First-principles data

1. the reaction CH3CO* → CH3C* + O* on Al/Co-terminated CoAl(110): RPBE//rev-vdW-DF2 activation barrier from the adsorbed reactant 0.53 eV
2. wurtzite GaN with Mg on 25% of the cation sites and Zr on 25% of the cation sites, stress-free, one quasi-random Ga24Mg12Zr12N48 cell, single domain: r2SCAN+rVV10 clamped-ion piezoelectric constant e33 -0.72 C/m², internal-strain part of the piezoelectric constant e33 3.43 C/m², clamped-ion elastic constant C33 345 GPa
3. CH₂C(N)CHO* + O* → CH₂C(N)CO* + OH* on Cu(111): optB88-vdW//rev-vdW-DF2 (remark: the same calculation in rev-vdW-DF2 missed its lab check) activation barrier from the separately adsorbed reactants 1.44 eV
4. amorphous ternary oxide containing indium and gallium in a mole ratio of 3 to 1, H atom (of a hydroxyl; nearest O at 0.995 and 1.68 Å; its O has In at 2.14 Å (which has 6 O), In at 2.25 Å (6 O), In at 2.27 Å (6 O)) at an O vacancy holding two H (charge +2; as one H on metal and a hydroxyl; the missing O was bonded to 1 In and 2 Ga; nearest metals In at 1.8 Å, Ga at 1.8 Å, Ga at 2.7 Å, Ga at 2.9 Å and Ga at 3.5 Å): DFT (r2SCAN) (remark: such values missed their lab check, which had only other elements; a learned potential made the glass) quadrupole coupling C_Q of ²H 0.202 MHz, field-gradient asymmetry η 0.01
5. CH₂C(O)CHC(CH₂)O* dissociation into CH₂CCHC(CH₂)O* + O* on ScSi(010) (Sc/Si termination, c < a < b setting): rev-vdW-DF2 (remark: not checked against measurements; the program warned about an electronic state) reaction energy (each species adsorbed separately) 0.09 eV
6. gas-phase dissociation WOCl4(NCMe) → WOCl3(NCMe) + Cl, NCMe: acetonitrile: r2SCAN-D4//ωB97X-D3(BJ) (remark: not checked against measurements) bond dissociation energy at 0 K 2.73 eV
7. the reaction CH2CN* + O* → CHCN* + OH* on Co(0001): r2SCAN+rVV10//rev-vdW-DF2 (remark: not checked against measurements) reaction energy (each species adsorbed separately) 0.14 eV
8. CHCO* dissociation to CHC* + O* at the (101̄5) surface of ruthenium: RPBE//rev-vdW-DF2 (remark: not checked against measurements) reaction energy (each species adsorbed separately) -1.25 eV
9. bare monoclinic HfO2(001), C atom (in C5H7O2; bonded to H and 2 C) of reacted acetylacetone (enol) (split into C5H7O2 (on Hf) and H (on O)), coverage 0.95 per nm²: r2SCAN+rVV10 (remark: the surface is metastable, as it has a lower form; other products may be lower) bond length C-H 1.08 Å, shortest bond length C-C 1.39 Å, longest bond length C-C 1.40 Å, height above the adsorbate-free surface's top heavy atom 2.6 Å
10. 180° ferroelectric domain wall lying in the (314̄0) plane of wurtzite ZnSe, kinked IDB*, kink spacing 3½ cells, migrating by kink motion: r2SCAN+rVV10 (remark: not checked against measurements) wall energy 168.2 mJ/m², barrier for the whole wall to move one step 59.9 mJ/m², change in polarization across the wall 116.6 μC/cm²
11. non-crystalline SiO₂ with 4.1 surface OH groups per square nanometer, reaction O-H* + MoCl5 → O-MoCl4* + HCl at a full inhibitor layer of methanesulfonic acid (bound by MeSO3H + OH* → CH3SO3* + H2O; 3.4 per nm²), less one molecule per cell,, lateral cell area 1.45 nm², under 10 Pa of gas: transition-state theory on HSE06-D3(BJ)//r2SCAN+rVV10 (remark: not checked against measurements; an unconfirmed saddle; one patch of a glass that a learned potential made; the separated products may be too high; the slab has a lower form; with estimated vibrations) log10 of the net rate per site in s⁻¹, ignoring competing reactions (250 °C) -9.1, log10 of the net rate per site in s⁻¹, ignoring competing reactions (400 °C) -7.4, log10 of the net rate per site in s⁻¹, ignoring competing reactions (550 °C) -6.2
12. gas-phase dissociative ionization e⁻ + PdMe → Pd + CH3⁺ + 2 e⁻: r2SCAN-D4//ωB97X-D3(BJ) (remark: not checked against measurements) thermochemical threshold energy at 0 K 12.25 eV
13. isolated tungsten adatom on an unsupported 2H-MoSe₂ monolayer: rev-vdW-DF2 (remark: the same atoms are lower as another defect; not checked against measurements) formation energy when neutral (from bcc W) 5.62 eV
14. L12 Zr₃Al: DFT-PBEsol (remark: not checked against measurements) ballistic conductance per area (across the (001) plane) 0.525 ×10¹⁵ S/m², ballistic conductance per area (across the (110) plane) 0.525 ×10¹⁵ S/m², ballistic conductance per area (across the (111) plane) 0.505 ×10¹⁵ S/m², ballistic conductance per area (mean over all planes) 0.523 ×10¹⁵ S/m²
15. Br in place of one Ni atom in the top plane of the ferromagnetic Ni(111) surface, Br moves off-site on relaxation: rev-vdW-DF2 height of Br above the clean surface's top atoms 1.63 Å, displacement of Br from the lattice site 1.90 Å, distance from Br to the nearest Ni 2.36 Å, Bader charge of Br -0.35 e, change in the slab's magnetic moment -0.5 μB, largest displacement of a host atom 0.04 Å
16. bare TiN(100), C atom (in C5H9O2; bonded to 3 H and C; one of 3 alike) of reacted tBuCOOH (split into C5H9O2 (on Ti) and H (on Ti)), coverage 0.86 per nm²: PBEsol ΔSCF on r2SCAN+rVV10 geometries (remark: not checked against measurements; other products may be lower; the hole is probably overscreened in this small cell; a charge-transfer final state, so the main line may lie higher) core-level C 1s binding-energy shift (relative to C bonded to 3 H and C in gaseous tBuCOOH, after adding the adsorbate-free surface's work function) -1.92 eV